Task: estimate the HSE06+D3(BJ) result for an As dopant on a Sb site (As(Sb)) (site 4 of 4) in Sb4Te3 in C2/m, No. 12 (1-in-24 replacement).
Answer: substitution energy E_sub 0.43 eV

Task: estimate the HSE06 result for GaIn2Zr in I4/mmm, No. 139.
Answer: calculated energy band gap 0.00 eV

Task: estimate the LDA result for the (100) surface of CuGaAl in P4/nmm (10.2 Å film) (remark: doubtful).
Answer: work function 4.71 eV

Q: What does AM05 give for Sr substituting for Rh in WRh3 in P63/mmc (5.56% Sr)?
A: The D(E) averaged from about 0.4 eV below to about 0.4 eV above E_F is 0.794 states/eV per atom.

Q: What does HSE06 give for the Ag2Au3In (100) surface in Pmmn, No. 59 (film thickness 4.8 Å) (remark: doubtful)?
A: The D(E) averaged from about 0.2 eV below to about 0.2 eV above E_F is 0.335 states/eV per atom.

Q: What does r2SCAN give for Mg substituting for Ti in TiPt7 in C2/m (1 in 4)?
A: The D(E) averaged from about 0.4 eV below to about 0.4 eV above E_F is 0.784 states/eV per atom.

Q: What does PBEsol give for the alpha-Cl4Th (100) surface (film thickness 9.7 Å)?
A: The specific surface energy is 0.15 J/m2.

Task: estimate the PBEsol result for a neutral Al vacancy (V(Al)) (site 2 of 3) in Al4Cu3La2Zn in P-4m2, No. 115 (30 atoms per supercell).
Answer: D(E) averaged from about 0.4 eV below to about 0.4 eV above E_F 0.626 states/eV per atom

Task: estimate the PET-MAD-S 1.6 (machine-learned potential) result for Ta3W4N7 in P-6m2.
Answer: elastic modulus C44 105.5 GPa and ν_H 0.300

Q: What does r2SCAN+rVV10 give for an Al dopant on an Ir site (Al(Ir)) in Ca4IrO6 in R-3c, No. 167 (1-in-4 replacement)?
A: The calculated largest energy gap near the Fermi level is 2.866 eV and the calculated energy separation between the highest filled and lowest empty states is 0.000 eV.

Q: What does PBEsol give for a (10-10) film of Ca2Cu3 (about 11 Å thick, with Sr for the outermost Ca)?
A: The work function is 2.89 eV.

Task: estimate the r2SCAN result for a neutral Ga vacancy (site 1 of 3) in Ga5Al2As7 in Imm2 (28-atom cell).
Answer: average outward displacement of the defect's nearest neighbors -0.182 Å and maximum host-atom displacement 0.277 Å

Q: What does PBEsol give for Al2MoRu3 in P4/mmm, No. 123?
A: The D(E) averaged from about 0.4 eV below to about 0.4 eV above E_F is 0.633 states/eV per atom.

Task: estimate the PBEsol result for Al3LaPt4 in C2/m, No. 12.
Answer: reflectance R at λ = 589 nm 64.95 %, 589 nm refractive index 2.011, extinction coefficient k at 589 nm 3.727 and extinction coefficient k at 193 nm 1.727

Task: estimate the PET-OMat-S (machine-learned potential) result for the AgCuScY (110) surface in P4mm, No. 99 (film thickness 4.8 Å).
Answer: specific surface energy 0.91 J/m2

Task: estimate the PBEsol result for YPtPdIn in F-43m.
Answer: compression modulus 130 GPa